Simulation summary

[RPBE] Mg_Mo substitutional defect at the coincidence-site interface of tetragonal-phase MoSi2(110) and Ti-terminated TiN(111), one solute atom per 0.71 nm², matched at 4:9 surface cells, rotated by 0.1°, TiN strained by 0.9% and 0.6% (remark: the same calculation in r2SCAN missed its lab check; an idealized interface, with no sites tried inside the TiN; the conductor would break within itself first): effect of solute on work of separation, per solute atom, Rice-Wang (positive = cohesion-enhancing, negative = embrittling), MoSi2-side fracture surface carrying the solute = -1.51 eV
[r²SCAN] H-terminated Si(110) with an additional 3.2 H per nm², recoil ejection of SiH3 from the surface, kick along the outward normal to the group SiH3 as a whole, which has 1 Si-Si bond to the surface and whose Si lies 0.91 Å below the highest atom, 1.25 nm² cell at 0 K: length of its Si-Si bond to the surface (before the kick) = 2.35 Å, mean r(Si-H) in the group before the kick = 1.49 Å, Σq_Bader of the group before the kick = 0.06 e
[harmonic transition-state theory on RPBE//rev-vdW-DF2] reaction HfI4* + H* → HfI3* + HI* on the Hf/N-terminated HfN(100) surface (remark: freeing the products takes more than this barrier; a reactant or product has no intact minimum): log10 of the forward rate constant in s⁻¹ at 200 °C, per site at unit coverages = -13.7, log10 of the forward rate constant in s⁻¹ at 300 °C, per site at unit coverages = -8.9, log10 of the forward rate constant in s⁻¹ at 400 °C, per site at unit coverages = -5.5
[r2SCAN on HSE06 geometries] monoclinic hafnium(IV) oxide, Al_Hf–In_Hf pair, charge -1, spin 1/2, about C1 symmetry, nucleus: Hf with 7 O at 2.04 to 2.25 Å, 6.69 Å from the atom with the most spin (remark: this charge is never the stable one): net spin within the atom's Voronoi cell = 0.000 electrons
[transition-state theory on HSE06//r2SCAN+rVV10 with r2SCAN+rVV10's prefactor] isolated Ga adatom on single-layer MoTe2 (remark: the same calculation in r2SCAN+rVV10 missed its lab check on barriers): Γ_hop per path in the easiest direction at 25 °C = 1.5e+06 s⁻¹, Γ_hop per path in the easiest direction at 100 °C = 3.1e+07 s⁻¹, Γ_hop per path in the easiest direction at 250 °C = 9.6e+08 s⁻¹, Γ_hop per path in the easiest direction at 400 °C = 6.4e+09 s⁻¹
[RPBE ΔSCF on r2SCAN+rVV10 geometries] bare Ir(111), O atom (in C5H7CuO2; bonded to C and Cu; one of 2 alike) of the adsorbed product of the step Cu(acac)2 → Cu(acac)* + acac*, coverage 0.98 per nm² (remark: not checked against measurements; the product may have lower forms): shift in O 1s core ionisation energy (binding energy plus adsorbate-free surface work function) relative to oxygen attached to 2 H in H2O gas = -3.59 eV
[HSE06] rock salt magnesium monoxide, N_O–V_Mg pair, charge +1, spin 1, about Cs symmetry, nucleus: O with 1 N at 1.30 Å and 4 Mg at 2.16 to 2.45 Å, 1.3 Å from the atom with the most spin: principal component of A(¹⁷O) with the smallest absolute value = 15.4 MHz, principal component of A(¹⁷O) with the second-largest magnitude = -27.1 MHz, ¹⁷O principal hyperfine coupling constant (largest in magnitude) = -40.1 MHz, A_iso^core(¹⁷O) = 25.3 MHz
[r2SCAN+rVV10] bare Mo(110), band of the Si-Cl stretch of Cl bonded to Si (mixed with the Mo-Si stretch of Si bonded to three Cl and Mo; one mode per cell) at the reacting site after the step SiCl4 → SiCl3* + Cl*, 1.1 nm² cell (remark: not checked against measurements; the product may have lower forms): integrated IR absorption intensity per cell, polarised along the surface normal = 82 km/mol
[r2SCAN+rVV10] cluster of 6 Re atoms on the bare TiC(100) surface, lowest flat-lying form: shortest Re-Re distance in the cluster = 2.37 Å, minimum distance to surface C atoms = 1.91 Å, overall charge state of the cluster from Bader charge analysis = 0.55 e, cluster-projected net spin moment, Hirshfeld scheme = 1.4 μB, E_adh, frozen free-cluster reference (positive = bound) = 18.46 eV
[HSE06] InAl3As4 (P-43m), interstitial Mo, an ordered alloy, with the pure elements as reservoirs (remark: a lower state may be missing; a hybrid suits this metal reservoir poorly; not checked against measurements): defect formation energy at mid-gap = 3.19 eV, most stable charge state with the Fermi level at midgap = 1 e, E_form at the VBM (q = +2) = 1.64 eV, E_form at the VBM (q = +1) = 2.11 eV, E_form at the VBM (q = 0) = 3.19 eV
[r2SCAN+rVV10] amorphous phase of Hf2Si2O5N2, reaction Si-O + HBr → Si-Br + H-O of one molecule with one Si-O bond, at one 1.68 Å bond picked as typical, with the attacked Si bonded to 2 O and 2 N, and the leaving O to 1 Si and 2 Hf at angles of 92° and 127° to the bond, before the molecule comes (remark: a learned potential made the glass): Bader charge on Si at the site of attack = 3.15 e, Bader charge of the leaving oxygen = -1.49 e
[B2GP-PLYP-D3(BJ)//ωB97X-D3(BJ)] gas-phase dissociative ionization e⁻ + Ti(OMe)4(SMe2) → Ti(OMe)4 + Me2S⁺ + 2 e⁻ (remark: not checked against measurements): 0 K thermochemical limit for the reaction = 8.90 eV
[DD-PBE0 on HSE06 geometries] monoclinic zirconium(IV) oxide, C_O–Hf_Zr pair, charge -1, spin 1/2, on the O site with 4 Zr at a mean 2.21 Å, about C1 symmetry, nucleus: Zr with 6 O at 2.05 to 2.31 Å and 1 C at 2.27 Å, 2.27 Å from the atom with the most spin (remark: this charge is never the stable one; the isotropic part lacks core polarization): anisotropic component (A∥ − A_iso)/2 of the ⁹¹Zr hyperfine tensor = -18.7 MHz
[HSE06] hydrogen interstitial defect in a-In-W-O, In/W = 5/1, 165-atom sample no. 5, Fermi level at the conduction band minimum, against ½H2 (remark: a learned potential made the glass; not checked against measurements): E_f at the most stable site (q = +1) = -0.73 eV, formation energy E_f at the most favorable site for charge -1, with the -1 state restricted to the hydride = 0.42 eV, lowest formation energy over all sites for a hydroxyl next to two trapped electrons at charge -1 = -0.22 eV
[r²SCAN] a-In–Ga–Zn–O with cation ratio In:Ga:Zn = 1:1:2, O atom (bonded to 4 Zn; 3.16 Å from the defect) at interstitial H (charge -1; as a hydroxyl; nearest metals Zn at 2.4 Å, In at 2.6 Å, In at 2.7 Å, Ga at 2.9 Å and Zn at 2.9 Å) (remark: not checked against measurements; a learned potential made the glass; it may ionize in a larger cell; metals trap two of the electrons, and in HSE06 such forms are almost never as stable as charge +1; includes a lasting rearrangement of the glass; without the cell's charged background, about 0.2 eV higher per unit of positive charge; with the core hole its sign may differ): initial-state contribution to the O 1s binding energy shift from the average over O atoms in the defect-free film = 0.10 eV, O 1s BE shift (initial state only, same atom, defective minus pristine) = -0.19 eV
[r²SCAN] amorphous In-Zn oxide (In:Zn = 2:1), H atom (neighbours In at 1.87 Å (which has 5 O), In at 1.99 Å (5 O); nearest O at 2.45 and 2.68 Å) at an O vacancy holding two H (charge 0; as two H on metals; the missing O was bonded to 4 In; nearest metals In at 1.9 Å, In at 2.1 Å, In at 2.4 Å, In at 2.6 Å and In at 3.4 Å) (remark: such values missed their lab check, which had only other elements; a learned potential made the glass): C_Q(²H) = 0.057 MHz, asymmetry ηQ of the quadrupole coupling tensor = 0.15